Computed values

Compound & Symmetry & Functional & Remark & Bulk over shear modulus & Longitudinal sound speed [km/s] & Transverse sound speed [km/s] & Mean sound speed [km/s] & Debye temperature [K] & Minimum lattice thermal conductivity [W/(m K)] \\
\hline
G-phase Co$_{16}$Hf$_{6}$Si$_{7}$ & - & r²SCAN & metallic, and in good metals electrons carry most of the heat & 1.61 & 6.10 & 3.55 & 3.94 & 506 & 1.4 \\
C$_{24}$H$_{38}$Si$_{2}$ & #2 & r²SCAN+rVV10 & - & 1.87 & 3.91 & 2.19 & 2.43 & 357 & 1.1 \\
PdAu15 & P-6m2 & r²SCAN & metallic, and in good metals electrons carry most of the heat & 6.62 & 3.19 & 1.13 & 1.28 & 148 & 0.45 \\
Al$_{2}$SrP$_{2}$ & #194 & r²SCAN & - & 1.41 & 6.74 & 4.07 & 4.50 & 473 & 1.0 \\
Zn$_{8}$Y$_{3}$ & #71 & r²SCAN & metallic, and in good metals electrons carry most of the heat & 2.13 & 4.47 & 2.40 & 2.68 & 300 & 0.73 \\
InRh$_{2}$Ta$_{2}$Sb & #122 & r²SCAN & - & 2.44 & 4.89 & 2.52 & 2.82 & 312 & 0.76 \\
Ag2BiScS4 & P2/m & r²SCAN & - & 4.11 & 3.95 & 1.69 & 1.92 & 207 & 0.54 \\
MgSr$_{2}$SbAs & #36 & r²SCAN+rVV10 & - & 1.59 & 4.20 & 2.46 & 2.73 & 258 & 0.51 \\
GaMg$_{2}$La & #63 & r²SCAN & metallic, and in good metals electrons carry most of the heat & 1.60 & 4.48 & 2.62 & 2.91 & 297 & 0.64 \\
olivine-type MgCaGeO$_{4}$ & - & r²SCAN & - & 1.92 & 6.90 & 3.82 & 4.26 & 542 & 1.5 \\
Pd3PtAu2 & Cmmm & r²SCAN & metallic, and in good metals electrons carry most of the heat & 4.24 & 3.92 & 1.66 & 1.88 & 223 & 0.64 \\
TaFeLaCaO$_{6}$ & #7 & r²SCAN+U & - & 2.60 & 5.93 & 2.99 & 3.35 & 429 & 1.2 \\
Ti$_{2}$ZrN$_{3}$ & #71 & r²SCAN & metallic, and in good metals electrons carry most of the heat & 1.59 & 9.12 & 5.33 & 5.91 & 806 & 2.3 \\
MgSb$_{2}$Se$_{4}$ & #12 & r²SCAN+rVV10 & - & 2.11 & 2.56 & 1.38 & 1.54 & 150 & 0.32 \\
Cr$_{4}$Mn$_{3}$SrO$_{12}$ & #204 & r²SCAN+U & metallic, and in good metals electrons carry most of the heat & 2.10 & 8.11 & 4.38 & 4.88 & 674 & 2.0 \\
azurite Cu$_{3}$(CO$_{3}$)$_{2}$(OH)$_{2}$ & - & r²SCAN & - & 2.12 & 4.66 & 2.51 & 2.80 & 385 & 1.1 \\
C28H20Cl6FeN4 & P-1 & r²SCAN+rVV10 & - & 2.04 & 3.49 & 1.90 & 2.12 & 282 & 0.81 \\
CoMn$_{2}$Ti$_{3}$P$_{6}$O$_{24}$ & #1 & r²SCAN+U & - & 2.23 & 7.92 & 4.20 & 4.69 & 604 & 1.7 \\
Zr6CON2 & R3 & r²SCAN & metallic, and in good metals electrons carry most of the heat & 1.71 & 7.11 & 4.07 & 4.52 & 550 & 1.4 \\
VMn$_{2}$Ge & #225 & r²SCAN & metallic, and in good metals electrons carry most of the heat & 2.36 & 4.95 & 2.58 & 2.88 & 357 & 0.97 \\
C$_{22}$H$_{28}$Cl$_{6}$O$_{9}$ & #160 & r²SCAN+rVV10 & - & 2.81 & 3.63 & 1.78 & 2.00 & 275 & 0.85 \\
CrBON & #26 & r²SCAN & - & 1.80 & 8.41 & 4.75 & 5.28 & 775 & 2.4 \\
NiMn$_{3}$Sc$_{2}$ & #12 & r²SCAN & metallic, and in good metals electrons carry most of the heat & 1.47 & 5.14 & 3.07 & 3.39 & 401 & 0.99 \\
Ca$_{2}$Sr$_{2}$SbAsO & #107 & r²SCAN+rVV10 & - & 1.38 & 4.96 & 3.01 & 3.33 & 335 & 0.70 \\